Q: What does RPBE//rev-vdW-DF2 give for the reaction Ru(CH3)Cp(CO)2(g) + 3 HCHO(g) → Ru(s) + 3 C2H2(g) + 5 CO(g) + 4 H2(g) (remark: this method missed its lab check, putting depositions too far uphill)?
A: The electronic contribution to the reaction energy is 8.86 eV, the Gibbs free energy change at 200 °C for gaseous reactants and products each at 1 bar is 2.41 eV, the Gibbs free energy change at 300 °C for gaseous reactants and products each at 1 bar is 1.29 eV and the Gibbs free energy change at 400 °C for gaseous reactants and products each at 1 bar is 0.16 eV.